Calculated properties

G0W0@ωB97X-D3(BJ)//ωB97X-D3(BJ) predicts that gaseous GaH2(NiPr2) (name: (diisopropylamido)dihydridogallium) (remark: not checked against measurements) has a binding energy of occupied level 2 counted down from the HOMO, degenerate levels counted once of 10.6 eV, a binding energy of occupied level 3 counted down from the HOMO, degenerate levels counted once of 11.0 eV, a binding energy of occupied level 4 counted down from the HOMO, degenerate levels counted once of 11.8 eV, a binding energy of occupied level 5 counted down from the HOMO, degenerate levels counted once of 12.1 eV, a binding energy of occupied level 6 counted down from the HOMO, degenerate levels counted once of 12.6 eV and a binding energy of occupied level 7 counted down from the HOMO, degenerate levels counted once of 12.9 eV. G0W0@ωB97X-D3(BJ)//ωB97X-D3(BJ) predicts that gaseous TeCl(NEtMe) (name: chloro(ethylmethylamido)tellurium) (remark: not checked against measurements) has a binding energy of occupied level 2 counted down from the HOMO, degenerate levels counted once of 9.2 eV, a binding energy of occupied level 3 counted down from the HOMO, degenerate levels counted once of 11.0 eV, a binding energy of occupied level 4 counted down from the HOMO, degenerate levels counted once of 11.6 eV, a binding energy of occupied level 5 counted down from the HOMO, degenerate levels counted once of 12.1 eV, a binding energy of occupied level 6 counted down from the HOMO, degenerate levels counted once of 12.7 eV and a binding energy of occupied level 7 counted down from the HOMO, degenerate levels counted once of 13.1 eV.